## C9H10P2 in P21
HISS results
theoretical electronic band gap: 4.5 eV

## TlCaSbCl6 in P312
HSE06 hybrid DFT results
theoretical electronic band gap: 4.0 eV

## LaFCl2 in P6_3/mmc, biaxially strained by +1.6% in the (0001) plane
r2SCAN+D3(BJ) results
remark: doubtful: two programs disagree under rev-vdW-DF2
theoretical electronic band gap: 4.6 eV

## CuMoF6 in P3
N12 results
remark: doubtful
theoretical electronic band gap: 0.0 eV

## Hf3ZrFe4 in P4/mmm
DFT-LDA results
theoretical electronic band gap: 0.0 eV

## Fe3Pt12Al in P4/mmm, +2.25% biaxial strain in the (001) plane
HISS results
theoretical electronic band gap: 0.0 eV

## MgCoZn4O6 in P3
HSE06 hybrid DFT results
remark: doubtful
theoretical electronic band gap: 2.1 eV

## ZrPtS3Se in Pm
MN12-SX results
theoretical electronic band gap: 1.5 eV

## Pb2ZnOsO6 in I4/m
DFT-LDA results
theoretical electronic band gap: 0.0 eV

## SrCd2Sb2 in P-3m1, lattice fixed to that of SrCd2As2
DFT (PBEsol) results
theoretical electronic band gap: 0.3 eV

## CaLiP in P6_3/mmc
DFT (PBEsol) results
theoretical electronic band gap: 1.0 eV

## Rb4Ta3NbO12 in Im-3m
HSE06 hybrid DFT results
theoretical electronic band gap: 3.2 eV

## Cs2AuAs in Cmcm
r2SCAN meta-GGA results
theoretical electronic band gap: 1.1 eV

## Co2Cu3 in R-3m
mBEEF results
theoretical electronic band gap: 0.0 eV

## Hf2MoWO10 in Pm, biaxially strained by -0.5% in the (001) plane
HSE06@PBE results
theoretical electronic band gap: 2.6 eV

## Ag2Cu2CrTe4 in C2/m, on the lattice of Na2Cu2CrTe4
HSE06 hybrid DFT results
theoretical electronic band gap: 0.0 eV

## MoNi5Si6 in P4mm
HSE06 hybrid DFT results
theoretical electronic band gap: 0.0 eV

## FePtF6 in R-3
HSE06 hybrid DFT results
remark: doubtful: the run may have ended in a false, metastable or unconverged electronic or spin state
theoretical electronic band gap: 0.0 eV

## Sc2In3YSb6 in P3m1
HSE06 hybrid DFT results
theoretical electronic band gap: 0.0 eV

## Ru2RhCo4Ni in P4/mmm
rVV10 results
theoretical electronic band gap: 0.0 eV

## Nb2MnIn in P4/mmm, biaxially strained by -1% in the (001) plane
mTASK results
theoretical electronic band gap: 0.0 eV

## BaFeS2O8 in P-3m1
r2SCAN0 results
theoretical electronic band gap: 5.2 eV

## CrPd4Au3 in I4/mmm, spins ferromagnetic
DFT-LDA results
theoretical electronic band gap: 0.0 eV

## CdSnSTe in Cm, external pressure of 4.5 GPa
HSE06 hybrid DFT results
theoretical electronic band gap: 0.0 eV